Crystal, Space group, Functional, Optimally tuned αSR [%], Wannier function spread (tuning orbital) [Å²]
Ba6In2O8(O2), "I4/m, tetragonal", an optimally tuned hybrid (PBE-based), 33.0, 1.78
RbCu2PaS4, "C2/m, monoclinic", an optimally tuned hybrid (PBE-based), 23.4, 0.67
La3InO6, "Cmc21, orthorhombic", an optimally tuned hybrid (PBE-based), 23.5, 1.70
K2VSbSe2S3, "Pm, monoclinic", an optimally tuned hybrid (PBE-based), 36.5, 2.43
Ba3BeO4, R-3c, an optimally tuned hybrid (PBE-based), 23.4, 1.79
BaMg2Sb2, "P-3m1, trigonal", an optimally tuned hybrid (PBE-based), 31.2, 4.25
BaAu2GeSe4, "I222, orthorhombic", an optimally tuned hybrid (PBE-based), 30.4, 2.55
zincblende gallium arsenide, -, an optimally tuned hybrid (PBE-based), 25.3, 3.67
wurtzite zinc sulfide, -, an optimally tuned hybrid (PBE-based), 32.0, 1.99
In3GaO6, Ia-3, an optimally tuned hybrid (PBE-based), 22.6, 1.39
GeSi5, "Pbam, orthorhombic", an optimally tuned hybrid (PBE-based), 23.7, 2.36
Ba6Cd2As2S5, "R-3m, rhombohedral", an optimally tuned hybrid (PBE-based), 23.2, 4.36